compound	space group	system	theory	remark	result
solid Ru(C5H4Br)(C5H5) (C5H4Br has SMILES Brc1ccc[cH-]1)	-	molecular crystal, space group P21/m, 2 formula units per primitive cell	r2SCAN-D4//rev-vdW-DF2	the same calculation in rev-vdW-DF2 missed its lab check on differences between like compounds	energy of sublimation in the static-lattice approximation 87.9 kJ/mol; Δ_subH at 298 K 82.6 kJ/mol; dispersion component (D4) of the static energy of sublimation 54.5 kJ/mol
CO2 on AlN(0001) with the top Al atoms 75% NH2- and 25% NH3-covered	-	1.00 intact molecules per nm²	r2SCAN+rVV10	the slab has an unscreened polarization field; at best metastable, as a reacted form is lower in r2SCAN+rVV10	net QTAIM charge of the adsorbate -0.02 e; ΔE_vac on adsorption 0.04 eV
O vacancy with 2 added H atoms near the amorphous Al2O3/bixbyite In2O3(001) interface	-	in bixbyite In2O3, 4.7 Å from interface 1	TASK	one site in one model; shallow levels aren't counted; the passivant doesn't stay bonded at the defect	equilibrium charge state (EF at the VBM of bixbyite-phase In2O3) 4 e; equilibrium charge state (EF at the CBM of bixbyite-type In2O3) 2 e
methylated amorphous SiO2 (a model of SiOCH), with 2.8 Si-CH3 and 1.4 OH per nm²	-	reaction O-[C3H9Si]* + MoO2Cl2 → O-MoOCl2(O[C3H9Si])* at a full inhibitor layer of (dimethylamino)trimethylsilane (bound by SiMe3(NMe2) + H* → SiC3H9* + C2H7N; 0.7 per nm²), 1.45 nm² cell	r2SCAN+rVV10	one patch of a glass that a learned potential made; the slab may have a lower form	shorter of the two reacting Si-O distances at the TS 1.96 angstrom; TS Si···O distance, longer reacting contact 1.99 angstrom; dTS(Mo–O), reacting atoms 2.23 angstrom
the reaction CH3CH(CH3)CH2C(CH3)CH3* → CH3CH(CH3)CHC(CH3)CH3* + H* on Ru(10-11)	-	-	harmonic transition-state theory on optB88-vdW//rev-vdW-DF2	the same calculation in rev-vdW-DF2 missed its lab check on barriers	log10(kf/s⁻¹) at 200 °C 12.6; log10(kf/s⁻¹) at 300 °C 12.7; log10(kf/s⁻¹) at 400 °C 12.8; log10 of the reverse rate constant in s⁻¹ at 300 °C, per site at unit coverages 7.4
gas-phase reaction PH2(tBu) + H2O → PH(tBu)(OH) + H2	-	-	transition-state theory on PBE0-D3(BJ)	not checked against measurements; the barrier from the reactants' complex may be much higher	log10 of the reaction frequency per molecule (s⁻¹) in 100 Pa of co-reactant at 200 °C -24.9; log10 of the reaction frequency per molecule (s⁻¹) in 100 Pa of co-reactant at 300 °C -20.1; log10 of the reaction frequency per molecule (s⁻¹) in 100 Pa of co-reactant at 400 °C -16.8
Hf(Zr) substitutional point defect at the 180° domain wall with (010) wall plane in FE orthorhombic Pca2_1 ZrO2	-	tetragonal mode preserved across the wall, polar layers in registry, charge state 0, defect at (0, 0, 0) in the nonpolar parent cell, one defect per 54 Å² of wall	HSE06 on r2SCAN+rVV10 geometries	not checked against measurements	Eb to the domain wall (positive if attractive) -0.005 eV; absolute energy difference between the two domains 0.003 eV
gas-phase dissociation WO(OMe)2⁺ → W(OMe)2⁺ + O	-	-	ωB97M-V//ωB97X-D3(BJ)	not checked against measurements	energy change on dissociation at 0 K 6.65 eV
nickel disilicide (NiSi2)	Fm-3m, #225	unsupported Ø 1.05 nm nanowire with [100] axial orientation, made, 36 atoms per unit cell, composition Ni12Si24	PBEsol on rescaled r2SCAN geometries	this method missed its lab check on elements' work functions	Φ 4.56 eV
clean Si(001)-2×1	-	reaction H2O(g) → OH* + H* (dissociative adsorption) at neighbouring atoms of two dimers in one row (bare Si and bare Si), 2.36 nm² cell	r2SCAN+rVV10	the path was followed in a higher electronic state	zero-point vibrational energy (ZPVE) correction to the reaction energy of the product relative to the separated reactants 0.02 eV
MoOBr4 adsorbate on the silicon-terminated (112) face of tetragonal-phase MoSi2	-	-	optB88-vdW//rev-vdW-DF2	the same calculation in rev-vdW-DF2 missed its lab check on binding energies; the surface itself rearranges; some starts fell apart, so it may be short-lived	harmonic free energy of adsorption at 10 Pa and 200 °C -2.16 eV; harmonic free energy of adsorption at 10 Pa and 300 °C -1.88 eV; harmonic free energy of adsorption at 10 Pa and 400 °C -1.61 eV
gas-phase ion-pair dissociation e⁻ + SiF2ClI → SiF2Cl⁺ + I⁻ + e⁻	-	-	B2GP-PLYP-D3(BJ)//ωB97X-D3(BJ)	not checked against measurements	0 K thermochemical limit for the reaction 8.89 eV
aqueous [FeCl3(H2O)3]	-	distorted octahedral, sextet	ωB97M-V/SMD//B3LYP-D4 with no outer waters	-	IAO charge on Fe 1.71 e; mean IAO charge of the coordinated chlorine atoms -0.66 e; mean IAO partial charge on the H₂O ligands 0.09 e; q_IAO(most positive H) 0.434 e; Fe spin population 4.21
In2O3 with an amorphous structure	-	O atom (of a hydroxyl; neighbours In at 2.19 Å (which has 5 O), In at 2.34 Å (6 O), In at 2.37 Å (6 O); H at 0.992 Å; 0.99 Å from the defect) at interstitial H (charge -1; as a hydroxyl; nearest metals In at 2.6 Å, In at 2.7 Å, In at 3.0 Å, In at 3.2 Å and In at 3.2 Å)	HSE06 ΔSCF on r2SCAN geometries	a learned potential made the glass; it may ionize in a larger cell; metals trap two of the electrons, and in HSE06 such forms are almost never as stable as charge +1; includes a lasting rearrangement of the glass; without the cell's charged background, about 0.2 eV higher per unit of positive charge	ΔEB(O 1s) with respect to the pristine-film O average 1.55 eV
the gas-phase dissociation IrCp(cod) → Ir(cod) + Cp	-	cod: 1,5-cyclooctadiene	r2SCAN-D4//ωB97X-D3(BJ)	not checked against measurements	BDE at 0 K 4.77 eV
a-InGaZnO4 obtained at a quenching rate of 270 K ps⁻¹	-	O atom (bonded to 1 In, 1 Ga and 2 Zn; 3.50 Å from the defect) at interstitial H (charge +1; as a hydroxyl; nearest metals In at 2.4 Å, In at 2.6 Å, Zn at 2.8 Å, Zn at 2.8 Å and Ga at 2.8 Å)	DFT (r2SCAN)	such values missed their lab check; a learned potential made the glass	electric quadrupole coupling constant C_Q of the O-17 nucleus 1.49 MHz; η (EFG) 0.57
aqueous cleavage of the Si-H bond of SiH(SiH3)2-H (a cluster model of silicon) by water (helped by F⁻)	-	explicit solvation by 3 further H2O, 1 mol dm⁻³ etchant, by an associative mechanism	DLPNO-CCSD(T)/CBS//B3LYP-D4 plus ωB97M-V/SMD solvation	this method missed its lab check	activation free energy at 25 °C (largest rise from the reactants or any earlier minimum) 130.2 kJ/mol; log10 of the Eyring rate constant per bond (s⁻¹) at 25 °C and 1 M etchant -10.0
SiO2 on Si(001) under 1.5% biaxial tension	-	Si dangling bond (backed by three Si, a centre of the Pb family) near the interface, 0.9 Å from interface 1 on the Si side	hybrid DFT (HSE06)	one site in one model; this method failed its lab check	vertical charge transition level above the Si VBM (charge 0 → -1) 1.21 eV; Franck-Condon shift in the final state of the 0 → -1 charge transition 0.41 eV; vertical charge transition level above the Si VBM (charge -1 → 0) 0.32 eV; Franck-Condon shift in the final state of the -1 → 0 charge transition 0.47 eV; 1D configuration coordinate offset ΔQ, charge states 0/-1 3.0 amu^½ Å
Y3AlC	Pm-3m	r2SCAN structure	r2SCAN + Boltzmann transport with a constant mean free path	this method missed its lab check; its Fermi surface is small, so slight doping could change this greatly	apparent carrier density 1/(e·abs(⟨RH⟩)) at 295 K 0.0449 ×10²² cm⁻³; 295 K Hall mobility per nm of MFP 6.35 cm²/Vs
gaseous SiH(OH)	-	name: hydrido(hydroxo)silicon	ωB97X-D3(BJ)	-	ZPVE 0.574 eV
the aqueous conversion of [In(NO3)3(H2O)3] (octahedral, singlet, ligand bound by 3 O) to [In(NO3)3(H2O)2] (pentagonal bipyramidal, singlet, ligand bound by 5 O)	-	balanced by liquid water; ligand, in any protonation state: nitrate	r2SCAN-D4/SMD//B3LYP-D4 with no outer waters	not checked against measurements	standard Gibbs free energy change at 25 °C -2.1 kJ/mol
polar orthorhombic (Pca21) Hf0.5Zr0.5O2 with Al on 6.25% of the cation sites and compensating vacancies on 1.56% of the O sites	-	clamped to the polar phase's (001) plane at +2% biaxial strain, in its own lowest orientation, one quasi-random Hf15Zr15Al2O63 cell	r2SCAN+rVV10	-	effective coordination number (ECN) of Al 5.0; average length of bonds to Al 1.905 angstrom; effective coordination number (ECN) of Hf 6.4; average length of bonds to Hf 2.128 angstrom; effective coordination number (ECN) of Zr 6.4; average length of bonds to Zr 2.140 angstrom
polar orthorhombic (Pca21) HfO2 with Ti on 6.25% of the cation sites	-	(001) film at +1% biaxial strain, one quasi-random Hf30Ti2O64 cell, single domain, axis 1 the long one and 3 along the polarization as counted from fluorite	DFT (LDA)	not checked against measurements	effective piezoelectric coefficient d33,f of a clamped film along the film normal -5.12 pm/V
the reaction SiBr3I* → SiBr2I* + Br* on Si-terminated ZrSi2(021) (axes c < a < b)	-	-	harmonic transition-state theory on RPBE//rev-vdW-DF2	the path may rise further; only an estimate, as no saddle converged	log10 of the reverse rate constant in s⁻¹ at 300 °C, per site at unit coverages 1.8; log10 of the reactive sticking coefficient at 300 °C -7.3